Bi2SSe2, free-standing 2D crystal, bilayer, 180° twist, Se on top of Bi
functional: PBE+D3(BJ)
adhesion energy between the two layers: 0.365 J/m2

Ga3PAsSb in Imm2
functional: PET-MAD-S 1.6+D3(BJ) (machine-learned potential)
formation enthalpy: -0.3 eV atom⁻¹

Zn2HgCdS2Se2 in P3m1, #156, (2+2) SL
functional: PET-OMAD-S (machine-learned potential)
atomic volume: 24 Å3/atom

AlPS2Se2 in P-4, #81
functional: PET-MAD-S 1.6+D3(BJ) (machine-learned potential)
atomic volume: 26 Å3/atom

AlBNAs in P3m1, #156
functional: RPBE
harmonic mean of the directional hole effective masses: 0.318 mₑ

Al2YLaO6 in R32, #155, (1+1) SL
functional: PBE0@PBE
calculated bandgap energy: 7.4 eV

BiScSe2Te, free-standing 2D crystal, bilayer, twist angle 180°, Te above subsurface Se
functional: MS2
remark: doubtful
ionization potential (IP): 3.9 eV

Cu3Ni2Co in P3m1, #156
functional: PBEsol
calculated bandgap energy: 0.0 eV

NiV6Si in Pm-3, #200, (1+1) SL
functional: rSCAN
remark: doubtful: it includes the strain energy of another functional's geometry
formation enthalpy: -0.3 eV atom⁻¹

MoSTe in P63mc
functional: PBE+D3(BJ)
maximum phonon frequency at Γ (simulation cell): 413.7 cm^-1

A-type scandium oxide
functional: PBE
density: 4.084 g/cm3
⟨dNN⟩: 2.111 Å
unit-cell edge length a: 3.381 Å
c: 5.664 Å
mean nearest-neighbour (NN) distance of scandium for a coordination number of 7: 2.228 Å
experiment: Sc2O3 (cubic, Ia-3): density 3.864 g/cm³ (298 K)

Hg2Cd2K3CsSb4 in P2/m, #10, (2+2) SL
functional: PBE
mean nearest-neighbour (NN) distance of mercury for a coordination number of 3: 2.835 Å
mean nearest-neighbour (NN) distance of cadmium for a coordination number of 3: 2.834 Å

ZnCdTe2 in P3m1, #156
functional: MS2
remark: doubtful: it includes the strain energy of another functional's geometry
formation enthalpy: -0.4 eV atom⁻¹

Eu2STe in P4/mmm, #123
functional: r2SCAN+rVV10
total magnetic moment per atom: 3.5 μ_B/atom

iron(II) bromide, free-standing 2D crystal, parallel-stacked bilayer with Br directly above non-interfacial Br
functional: PBEsol
electronic DOS in a window of about ±0.2 eV centered on the Fermi energy: 0.902 states/eV per atom
near-EF spin polarization: -100 %
highest spin magnetic moment among all atomic sites: 3.488 μ_B

antiperovskite CdCNi3
functional: MACE-MPA-0 (machine-learned potential)
atomic volume: 11 Å3/atom